Computed values

Sr3CaCuAgSb2 in Pm, (2+2) SL by HSE06 -> average bond length from Cu to its 14 closest atoms 3.604 Å, average bond length from Ag to its 14 closest atoms 3.619 Å